Simulation summary

With DFT (r2SCAN), we obtain for an In atom (with a share of the trapped electrons; neighbours O at 2.17, 2.20 and 2.31 Å; nearest metal In at 3.01 Å; 1.66 Å from the defect) at an O vacancy (charge 0; the missing O was bonded to 3 In; nearest metals In at 1.7 Å, In at 2.1 Å, In at 2.4 Å, Ga at 2.9 Å and Ga at 3.5 Å) in non-crystalline InGaZnO<sub>4</sub> formed by cooling at 3 kelvin per picosecond (remark: a learned potential made the glass) an additional s electron count in the atom's sphere compared with its defect-free value of 0.23.

Calculations on an In atom (with a share of the trapped electrons; neighbours O at 2.05, 2.12 and 2.16 Å; nearest metal Ga at 2.69 Å; 1.92 Å from the defect) at an O vacancy (charge 0; the missing O was bonded to 1 In, 1 Ga and 1 Zn; nearest metals Ga at 1.5 Å, In at 1.9 Å, Zn at 2.5 Å, Ga at 3.4 Å and Zn at 3.5 Å) in amorphous phase of In-Ga-Zn-O with 2:1:1 cation stoichiometry with DFT (r2SCAN) (remark: a learned potential made the glass) yield an additional s electron count in the atom's sphere compared with its defect-free value of 0.08.

With DFT (r2SCAN), we obtain for an In atom (with a share of the trapped electrons; neighbours O at 2.06, 2.16, 2.27 and 2.47 Å; nearest metal In at 2.80 Å; 3.88 Å from the defect) at interstitial H (charge -1; as a hydroxyl; nearest metals In at 2.7 Å, In at 2.7 Å, In at 2.7 Å, In at 2.8 Å and In at 2.9 Å) in amorphous indium gallium oxide with an atomic In:Ga ratio of 3:1 (remark: a learned potential made the glass; it may ionize in a larger cell; metals trap two of the electrons, and in HSE06 such forms are almost never as stable as charge +1) an additional s electron count in the atom's sphere compared with its defect-free value of 0.20.